First-principles data

1. CdClF in P4/nmm: r²SCAN (remark: without LO-TO splitting) highest optical phonon frequency at Γ 390 cm-1
2. CuKSe3Zr in Cmcm: r²SCAN (remark: without LO-TO splitting) highest optical phonon frequency at Γ 233 cm-1